{"formula": "KY2BiO6", "sg": "R3", "case": "under an applied pressure of 8 GPa", "xc": "r2SCAN+D3(BJ)", "minimum optical phonon frequency ω_min at the Γ point (imaginary modes negative) [cm⁻¹]": 115.0, "ε∞ (isotropic average)": 3.964, "polarization-averaged long-wavelength refractive index": 1.991, "ne − no": -0.067}
{"formula": "LaPd4Zn", "sg": "Cmmm", "xc": "PBEsol", "minimum optical phonon frequency ω_min at the Γ point (imaginary modes negative) [cm⁻¹]": 57.82}
{"formula": "ScSnTe", "sg": "P4/nmm", "case": "+0.5% biaxial strain in the (001) plane", "xc": "r2SCAN", "remark": "without LO-TO splitting", "top zone-centre optical mode [cm⁻¹]": 186}
{"formula": "TiPdSi", "sg": "P-62m", "xc": "r2SCAN", "volume [Å³/atom]": 14.8}
{"formula": "ZnHfAs2", "sg": "R-3m", "xc": "r2SCAN", "remark": "without LO-TO splitting", "top zone-centre optical mode [cm⁻¹]": 204}
{"formula": "SrRu2GeAs", "sg": "I4mm", "xc": "HSE06", "minimum optical phonon frequency ω_min at the Γ point (imaginary modes negative) [cm⁻¹]": 118.8}
{"formula": "KLaSSe", "sg": "R3m", "xc": "HSE06", "volume [Å³/atom]": 30.8}
{"formula": "NaBaAgGeSe4", "sg": "I-4", "xc": "PBEsol", "remark": "without LO-TO splitting", "top zone-centre optical mode [cm⁻¹]": 268}
{"formula": "Ti2Se3", "sg": "R-3c", "case": "-0.5% biaxial strain in the (0001) plane", "xc": "MACE-MPA-0 (machine-learned potential)", "minimum optical phonon frequency ω_min at the Γ point (imaginary modes negative) [cm⁻¹]": 61.57}
{"formula": "GaBP2", "sg": "P-4m2", "xc": "LDA", "minimum optical phonon frequency ω_min at the Γ point (imaginary modes negative) [cm⁻¹]": 166.7}
{"formula": "ordered GaP0.6Sb0.4", "sg": "R3m", "xc": "v2-sregTM", "calculated VBM–CBM gap [eV]": 0.00}
{"formula": "Na3Li3TePo2", "sg": "Imm2", "xc": "PET-MAD-S 1.6 (machine-learned potential)", "bulk modulus B [GPa]": 21}
{"formula": "ScFeB2O6", "sg": "R-3", "xc": "HSE06", "remark": "not the ground state", "minimum optical phonon frequency ω_min at the Γ point (imaginary modes negative) [cm⁻¹]": 209.4}
{"formula": "ScTaIr2", "sg": "Cmmm", "xc": "r2SCAN", "volume [Å³/atom]": 16.3}
{"formula": "ZrNbRu", "sg": "I4mm", "xc": "HSE06", "minimum optical phonon frequency ω_min at the Γ point (imaginary modes negative) [cm⁻¹]": 159.5}
{"formula": "Sr2CaInN", "sg": "P4/mmm", "xc": "PBEsol", "mean density of states in a window of roughly ±0.2 eV centred on EF [states/eV per atom]": 0.945, "isotropic shear modulus μ (Hill approximation) [GPa]": 29.10, "Young's modulus (Voigt–Reuss–Hill average) [GPa]": 71.55, "elastic stiffness c11 [GPa]": 74.81, "elastic stiffness c12 [GPa]": 26.93, "elastic stiffness c13 [GPa]": 27.19}
{"formula": "chalcopyrite-type CuPN2", "case": "+1.6% uniaxial deformation along [001]", "xc": "AM05", "E(ε) − E(0) [meV/atom]": 1.590, "uniaxial stress σ (positive in tension) [GPa]": 3.407}
{"formula": "In4B2As3Sb3", "sg": "P3m1", "xc": "PBEsol", "E_f [eV atom⁻¹]": 0.35}
{"formula": "Mg3Cd2HgTe6", "sg": "P3m1", "xc": "HSE06", "volume [Å³/atom]": 34.5}
{"formula": "CuHg2InSe4", "sg": "I-42m", "case": "cell parameters taken from CuHg2GaSe4", "xc": "r2SCANh", "calculated Eg (direct) [eV]": 0.323}
{"formula": "In2SeBr6", "sg": "I4/m", "xc": "LDA", "bulk modulus B [GPa]": 27}
{"formula": "AgZn2AlS2O2", "sg": "Fmm2", "xc": "SevenNet-l3i5+D3(BJ) (machine-learned potential)", "E_f [eV atom⁻¹]": -1.17}
{"formula": "Cs2TeS2", "sg": "Cmc21", "xc": "N12", "electron effective mass [m0]": 0.64}
{"formula": "CoRh2Zn", "sg": "P4/mmm", "xc": "SCAN+rVV10", "remark": "doubtful: it includes the strain energy of another functional's geometry", "E_f [eV atom⁻¹]": -0.23}